First-principles data

Compound & Space group & Method & Result \\
\hline
LaFeWO$_{6}$ & Pc & r2SCAN+U & average net Bader charge per La atom 2.20 e; average net Bader charge per Fe atom 1.98 e; average net Bader charge per W atom 3.20 e; average net Bader charge per O atom -1.23 e \\
C$_{13}$H$_{14}$FNO$_{2}$S$_{2}$Si & P-1 & r2SCAN+rVV10 & EFG tensor eigenvalue V$_{zz}$ for N -8.68 ×10²¹ V/m²; N-site field-gradient asymmetry parameter 0.20; absolute value of eQV_zz/h at the nitrogen nucleus 4.29 MHz; highest nuclear quadrupole resonance frequency of nitrogen 3.44 MHz; EFG tensor eigenvalue V$_{zz}$ for Si 4.14 ×10²¹ V/m²; Si-site field-gradient asymmetry parameter 0.09 \\
Na2Ti6O13 & C2/m & r2SCAN meta-GGA & single-crystal elastic constant C46 -2.3 GPa \\
Sc6GeTe3Se2 & C2/m & r2SCAN meta-GGA & real part of the dielectric function at 633 nm 4.7; ε$_{2}$ at 633 nm 7.4 \\
FeSiP6 & C2/m & r2SCAN meta-GGA & ratio of bulk to shear moduli (K/G) 1.24; compressional wave velocity 8.66 km s⁻¹; shear sound velocity 5.40 km s⁻¹; Debye-averaged speed of sound 5.95 km s⁻¹; θ$_{D}$ 712 K; κ$_{L}$,min 1.8 W m⁻¹ K⁻¹ \\
Pt2VAl & P4/mmm & r2SCAN meta-GGA & formation energy -0.86 eV per atom \\
La2Ni3GaSi4 & P-4m2 & r2SCAN meta-GGA & color coordinate L* 74; color coordinate a* 2; b* 0.00; CIELAB chroma C* 2 \\
Sr2PtSn3 & Fmmm & r2SCAN meta-GGA & minimum platinum–tin bond distance d$_{min}$ 2.59 Å; minimum strontium–tin bond distance d$_{min}$ 3.53 Å \\